Simulation summary

[a learned potential, quasi-harmonic to first order, on a structure that the potential relaxed and DFT didn't] Al2W3N6 in Cm: orientationally averaged coefficient of linear thermal expansion α at 300 K from a machine-learned interatomic potential = 4.5 ppm/K, mean linear thermal expansion coefficient from 300 to 1000 K predicted by a machine-learning potential = 5.9 ppm/K, mean Grüneisen constant at 300 K using a machine-learned force field = 1.43, MLIP-predicted isochoric thermal pressure coefficient at 300 K = 4.01 MPa/K
[a learned potential, quasi-harmonic to first order, on a structure that the potential relaxed and DFT didn't] cubic K₂CsAs in Fm3̄m: orientationally averaged coefficient of linear thermal expansion α at 300 K from a machine-learned interatomic potential = 49.1 ppm/K, mean Grüneisen constant at 300 K using a machine-learned force field = 1.99, MLIP-predicted isochoric thermal pressure coefficient at 300 K = 2.34 MPa/K, linear thermal expansion coefficient along the a axis at 300 K from a machine-learning potential = 49.1 ppm/K, linear thermal expansion coefficient along the b axis at 300 K from a machine-learned potential = 49.1 ppm/K, axial thermal expansivity (1/c)(dc/dT) at 300 K from an ML potential = 49.1 ppm/K